DFT results

crystal & symmetry & system & method & remark & result \\
\hline
AuSn$_{2}$In & P4/mmm, No. 123 & - & PBEsol & - & DOS within ~0.2 eV of E$_{F}$ 0.393 states/eV per atom; shear modulus (VRH average) 7.26 GPa; E$_{Hill}$ 21.05 GPa; single-crystal elastic constant C11 74.49 GPa; single-crystal elastic constant C12 66.72 GPa; single-crystal elastic constant C13 66.29 GPa \\
Pt$_{4}$Sn & I4/m, No. 87 & - & vdW-DF-cx & - & DOS within ~0.2 eV of E$_{F}$ 0.735 states/eV per atom \\
Ti$_{5}$Te & Cmmm, No. 65 & at 8 GPa & LDA & - & DOS within ~0.2 eV of E$_{F}$ 1.382 states/eV per atom \\
AgCuBr6 & P312 & - & mTASK & - & DOS within ~0.2 eV of E$_{F}$ 1.061 states/eV per atom \\
Mg$_{4}$Al & Immm, No. 71 & - & BEEF-vdW & - & DOS within ~0.2 eV of E$_{F}$ 0.405 states/eV per atom \\
RhAl$_{7}$ & P4/mmm, No. 123 & - & r2SCAN & - & DOS within ~0.2 eV of E$_{F}$ 0.322 states/eV per atom \\
Pt2Cu3Al3 & P-62m & - & LDA & - & DOS within ~0.2 eV of E$_{F}$ 0.270 states/eV per atom \\
La2AuCu & P4/mmm & - & r²SCAN+SOC & - & DOS within ~0.2 eV of E$_{F}$ 0.808 states/eV per atom; mean Fermi velocity ⟨v$_{F}$⟩ 4.566 10⁵ m/s \\
ZrTiSb & P4/nmm, No. 129 & - & r2SCAN & - & DOS within ~0.2 eV of E$_{F}$ 0.651 states/eV per atom; isotropically averaged Drude plasma energy 3.519 eV; intraband plasma frequency ω$_{p}$ (E ∥ ab) 3.967 eV; Drude plasma energy ħω_p along the c axis 2.380 eV; directionally averaged resistivity–mean free path product 16.47 10⁻¹⁶ Ω m²; ρλ perpendicular to the c-axis 13.23 10⁻¹⁶ Ω m² \\
Cu3Au-type HfIr$_{3}$ & - & at 2 GPa & HSE06 & - & DOS within ~0.2 eV of E$_{F}$ 0.478 states/eV per atom; mean Fermi velocity ⟨v$_{F}$⟩ 6.207 10⁵ m/s \\
PdBaAs & P$\bar{6}$m2, No. 187 & - & r2SCAN & - & DOS within ~0.2 eV of E$_{F}$ 0.552 states/eV per atom; mean Fermi velocity ⟨v$_{F}$⟩ 4.965 10⁵ m/s \\
Cu$_{2}$Ge & Fm$\bar{3}$m, No. 225 & - & SCAN & - & DOS within ~0.2 eV of E$_{F}$ 0.363 states/eV per atom; mean Fermi velocity ⟨v$_{F}$⟩ 10.90 10⁵ m/s \\
MoNi$_{5}$ & Cmmm, No. 65 & at 8 GPa & r2SCAN & - & DOS within ~0.2 eV of E$_{F}$ 0.846 states/eV per atom \\
Nb$_{3}$WC$_{2}$N$_{2}$ & Pmm2, No. 25 & - & r²SCAN+SOC & - & DOS within ~0.2 eV of E$_{F}$ 0.424 states/eV per atom \\
WNi$_{3}$ & Pm$\bar{3}$m, No. 221 & - & r2SCAN & - & DOS within ~0.2 eV of E$_{F}$ 1.101 states/eV per atom; mean Fermi velocity ⟨v$_{F}$⟩ 1.941 10⁵ m/s; spin polarisation near the Fermi level 77.29 %; highest spin magnetic moment among all atomic sites 0.732 Bohr magnetons \\
HfTaNbC$_{3}$ & Imm2, No. 44 & -1.5% uniaxial strain along [100] & PBEsol & - & DOS within ~0.2 eV of E$_{F}$ 0.299 states/eV per atom; E$_{strained}$ − E$_{unstrained}$ 4.106 meV per atom; uniaxial tensile stress (negative in compression) -7.782 GPa \\
TaGe & I4$_{1}$md, No. 109 & on the lattice of TaP & HSE06 & - & DOS within ~0.2 eV of E$_{F}$ 0.627 states/eV per atom; mean Fermi velocity ⟨v$_{F}$⟩ 2.991 10⁵ m/s \\
ZrAuInSn & Pmmm, No. 47 & - & r2SCAN & - & DOS within ~0.2 eV of E$_{F}$ 0.378 states/eV per atom; mean Fermi velocity ⟨v$_{F}$⟩ 6.381 10⁵ m/s; isotropically averaged Drude plasma energy 5.298 eV; directionally averaged resistivity–mean free path product 14.30 10⁻¹⁶ Ω m² \\
Sn$_{2}$CSi & R3m, No. 160 & - & r²SCAN+rVV10 & doubtful & DOS within ~0.2 eV of E$_{F}$ 0.351 states/eV per atom \\
RuRhPt$_{2}$ & P4/mmm, No. 123 & - & BEEF-vdW & - & DOS within ~0.2 eV of E$_{F}$ 1.703 states/eV per atom; mean Fermi velocity ⟨v$_{F}$⟩ 3.227 10⁵ m/s; shear modulus (VRH average) 117.4 GPa; E$_{Hill}$ 303.2 GPa; single-crystal elastic constant C11 366.4 GPa; single-crystal elastic constant C12 171.0 GPa \\
Ca$_{2}$Zn$_{2}$SiGa & P$\bar{6}$m2, No. 187 & - & SG4 & - & DOS within ~0.2 eV of E$_{F}$ 0.440 states/eV per atom \\
Sn$_{2}$GeSi$_{5}$ & P3m1, No. 156 & - & PBEsol & doubtful: the average over energy may be far from the value at the Fermi level itself, and can even change the other way & DOS within ~0.2 eV of E$_{F}$ 0.104 states/eV per atom \\
BaCuGa & P-6m2 & on the lattice of BaPdGa & PBEsol & - & DOS within ~0.2 eV of E$_{F}$ 0.902 states/eV per atom; mean Fermi velocity ⟨v$_{F}$⟩ 3.729 10⁵ m/s; Drude plasma energy ħω_p along the c axis 4.268 eV; directionally averaged resistivity–mean free path product 14.10 10⁻¹⁶ Ω m²; ρλ perpendicular to the c-axis 16.61 10⁻¹⁶ Ω m²; ρλ product along [001] 10.82 10⁻¹⁶ Ω m² \\
GaAlNSb & Pmc21 & - & PBEsol & - & DOS within ~0.2 eV of E$_{F}$ 0.206 states/eV per atom; shear modulus (VRH average) 36.74 GPa; E$_{Hill}$ 96.75 GPa; Poisson's ratio (Hill) 0.317; polycrystalline longitudinal sound velocity 5.076 km/s; polycrystalline transverse sound velocity 2.629 km/s \\
L12 NbRu$_{3}$ & - & - & r²SCAN+rVV10 & - & DOS within ~0.2 eV of E$_{F}$ 1.040 states/eV per atom; mean Fermi velocity ⟨v$_{F}$⟩ 5.099 10⁵ m/s \\
SrCaRh$_{2}$Zn & Imm2, No. 44 & - & r2SCAN & - & DOS within ~0.2 eV of E$_{F}$ 0.466 states/eV per atom \\
Ti$_{4}$GaN$_{2}$S & P$\bar{6}$m2, No. 187 & on the lattice of Ti4GaC2S & r²SCAN+rVV10 & - & DOS within ~0.2 eV of E$_{F}$ 0.526 states/eV per atom \\
Cu$_{3}$AsTe$_{2}$Se$_{2}$ & C2, No. 5 & +3% uniaxial strain along [001] & LDA & - & DOS within ~0.2 eV of E$_{F}$ 0.417 states/eV per atom \\
Si$_{3}$CGe$_{2}$ & I$\bar{4}$m2, No. 119 & -2.4% uniaxial strain along [110] & r2SCAN & - & DOS within ~0.2 eV of E$_{F}$ 0.047 states/eV per atom; E$_{strained}$ − E$_{unstrained}$ 4.662 meV per atom; uniaxial tensile stress (negative in compression) -3.567 GPa \\
CrPbS$_{2}$ & R$\bar{3}$m, No. 166 & - & PBEsol & - & DOS within ~0.2 eV of E$_{F}$ 0.544 states/eV per atom; mean Fermi velocity ⟨v$_{F}$⟩ 3.662 10⁵ m/s; spin polarisation near the Fermi level 80.30 %; shear modulus (VRH average) 17.22 GPa; E$_{Hill}$ 47.69 GPa; single-crystal elastic constant C11 105.0 GPa \\
HfIrPtNi & Pmmm, No. 47 & on the lattice of TiIrPtNi & r²SCAN+rVV10 & - & DOS within ~0.2 eV of E$_{F}$ 0.430 states/eV per atom; mean Fermi velocity ⟨v$_{F}$⟩ 4.158 10⁵ m/s; spin polarisation near the Fermi level -40.34 %; highest spin magnetic moment among all atomic sites 0.451 Bohr magnetons \\
Al$_{2}$PtPd & P4/mmm, No. 123 & on the lattice of Mg2PtPd & PBEsol & - & DOS within ~0.2 eV of E$_{F}$ 0.419 states/eV per atom; mean Fermi velocity ⟨v$_{F}$⟩ 6.633 10⁵ m/s \\